| Crystal | Space group | Case | Functional | Remark | Result |
|---|---|---|---|---|---|
| anatase TiO2 | I41/amd | F on O's site next to N on O's site | HSE06 hybrid DFT | F_O–N_O(+8) may not be converged; the host may rearrange around N_O(+7); N_O(+7) may not be converged | binding energy (positive if they attract) (Fermi level at the host's own trapped hole's level) -1.38 eV |
| germanium | - | Sn_Ge-O_i complex | HSE06 hybrid DFT | - | binding energy (positive if they attract) (Sn_Ge(0) + O_i(0) → Sn_Ge–O_i(0)) -0.07 eV |
| quartz (silica) | P3_221, trigonal | C_O-P_Si complex | HSE06 hybrid DFT | - | binding energy (positive if they attract) (Fermi level at mid-gap) 1.27 eV; binding energy (positive if they attract) (between neutral defects) 3.77 eV |
| HfZrO4 | Pc | La on Zr's site next to Y on Hf's site, an ordered alloy | PBE0 | the host may rearrange around La_Zr–Y_Hf(+2); the host may rearrange around La_Zr(+1); the host may rearrange around Y_Hf(+1) | binding energy (positive if they attract) (La_Zr(+1) + Y_Hf(+1) → La_Zr–Y_Hf(+2)) 0.85 eV |